Simulation summary

Calculations on Mn1 Ru1 Si1 (P-62m) with r2SCAN yield a volumetric mass density of 7.58 g/cc, a signed distance to the hull of all other phases (positive above) of -34 meV/atom, an atomisation energy per atom of 5.29 eV atom⁻¹ and a total density of states (TDOS) at EF of 0.27 per eV per atom.
With r2SCAN, we obtain for Ba4 Fe4 O11 (C2/m) a magnetic moment of 0.0 μB per atom.
Calculations on Ag1 F4 (R-3m) with PBE yield an E_f of -0.8 eV atom⁻¹.
With r²SCAN+rVV10, we obtain for Rb2Pb3O7 (C2/m) a cell volume per atom of 16 A^3/atom.